[r²SCAN+rVV10] α-cristobalite SiO2(101) with 4.9 single silanols per nm², etch step (*O)3SiF + CF2(g) → (*O)2SiF-CF2-*O (CF2 inserting into the Si-O back bond), 1.63 nm² cell (remark: not checked against measurements): reactant adsorption energy (negative if bound) = -0.43 eV, E(product) − E(separated reactants) = -0.83 eV
[rev-vdW-DF2//r²SCAN+rVV10] otherwise H-covered Si(001)-2×1, reaction B2H6(g) → BH3* + BH3(g) (dissociative adsorption; one BH3 stays on the Si atom) at the two atoms of one dimer (bare Si and bare Ge), 2.36 nm² cell (remark: not checked against measurements): adsorption energy before reaction (negative if bound) = -0.34 eV, energy of reaction between isolated reactants and isolated products = 0.74 eV, E_rxn at the most stable site found (separated products vs. separated reactants) = 0.31 eV